At the TASK level, K2AuH5 (I4mm) (remark: doubtful) shows a hole mass (harmonic mean over directions) of 2.595 m_e.
According to PET-MAD-S 1.6 (machine-learned potential), KRbGa2F6 (P1) has a formation energy of -2.8 eV per atom.